Computed values

crystal  symmetry  case  functional  remark  result
SrFeRhAs2  I-4m2  (100)-oriented surface, 6.0 Å film  HSE06  -  net magnetization 0.52 Bohr magnetons per atom
MgSnSi2O6  C2/c  (001) surface, 10.3 Å film  GGA-PBEsol  -  theoretical smallest direct gap 2.869 eV
Hf2ZrSiC4  P3m1  (11-20)-oriented surface, 5.2 Å film  GGA-PBEsol  -  surface energy 1.94 J/m²
NiBiSe  P2_13  neutral Se_Bi, 24-atom cell  LDA  -  density of states N(E) averaged over approximately E_F ± 0.4 eV 0.542 states/eV per atom
Ca2Pt3CuGa4  P-4m2  Na substituting for Ca, 1 in 8  r2SCAN+SOC  doubtful: it includes the strain energy of another functional's geometry  substitutional energy 1.54 eV
BaMg3  P6_3/mmc  -  r²SCAN  -  density of states N(E) averaged over approximately E_F ± 0.2 eV 0.895 states/eV per atom
ordered Hf0.25Zr0.75S0.25Te1.75  P3m1  Y_Hf, 1 in 4  MACE-MPA-0 (machine-learned potential)  doubtful: it includes the strain energy of another functional's geometry  substitutional energy -0.52 eV
ZnGa3Al12  P4/mmm  -  r2SCAN+SOC  -  density of states N(E) averaged over approximately E_F ± 0.4 eV 0.338 states/eV per atom
ordered In0.6Ga0.4As0.6Sb0.4  Imm2  (100)-oriented surface, 6.5 Å film  GGA-PBEsol  -  surface energy 0.53 J/m²
ordered SnSSe0.75Te0.25  Pm  neutral v_S (site 3 of 4), 24-atom cell  r2SCAN+D3(BJ)  -  mean outward displacement of first-shell atoms from the defect site 0.066 Å; greatest distance moved by any host atom 0.581 Å
GeHfO3  R3m  (11-20)-oriented surface, 5.8 Å film  GGA-PBEsol  -  surface energy 0.71 J/m²
Pt3Pd13  Amm2  neutral v_Pd (site 1 of 7), 32-atom cell, Pd-rich  r²SCAN  doubtful  formation energy 1.32 eV
MoPt5Cu4  P4/mmm  (101)-oriented surface, 5.4 Å film  r²SCAN  -  mean NN distance 2.549 Å; height difference between the highest and lowest nuclei in the film 4.629 Å; shortest interatomic distance 2.445 Å
HfSnPtSe6  R3  two-dimensional crystal, 1 layer  HISS  -  conduction-band effective mass 0.95 m_0
In2HfO5  Cmcm  -  GGA-PBEsol  -  conduction-band effective mass 0.32 m_0
W2Rh9Zn  P4/mmm  Co_Rh (site 4 of 4), 11.1% Co  r²SCAN  -  density of states N(E) averaged over approximately E_F ± 0.4 eV 0.777 states/eV per atom
TiRhCu2  I4/mmm  (100) surface, 7.1 Å film  rMS-RPBEl  -  theoretical bandgap 0.00 eV
Bi2Se3O10  C2/c  As substituting for O (site 4 of 5), 1 in 20  TPSS  doubtful: it includes the strain energy of another functional's geometry  substitutional energy 3.54 eV
La2AgCu4Ge3  P-4m2  neutral v_Ge (5-fold site), 30-atom cell, from the pure elements  HSE06  doubtful: it includes the strain energy of another functional's geometry  formation energy 1.58 eV
Sc3Ni3Li2ZnAl3  Imm2  -  optB88-vdW  doubtful: it includes the strain energy of another functional's geometry  formation energy referenced to the F-43m phases of ScNiZnAl and ScNiLiAl -6.986 meV atom⁻¹
ScPdSi  Pnma  (001)-oriented surface, 11.2 Å film  HSE06  -  density of states N(E) averaged over approximately E_F ± 0.2 eV 0.528 states/eV per atom
NaO  P6_3/mmc  S_O, 1 in 16  HSE06  doubtful: it includes the strain energy of another functional's geometry  substitutional energy 0.60 eV
HfSnS2Te2  P3m1  -  rVV10  -  length of lattice vector a 3.868 Å; unit cell dimension c 25.58 Å
Zr3PdZn2  P4/mmm  neutral Pd vacancy, 24-atom cell, from the pure elements  GGA-PBEsol  -  formation energy 2.31 eV